We ran TASK on a Si dangling bond (backed by three C) with added H near the interface of SiO2 on 4H-SiC(11-20) (0.8 Å into the 4H-SiC from interface 1) (remark: one site in one model; one charge is only metastable; a lower structure may be missing; the same calculation in HSE06 missed its lab check) and found that its Fermi level above the 4H-SiC VBM at which charge states +1 and 0 have equal formation energy is -0.25 eV.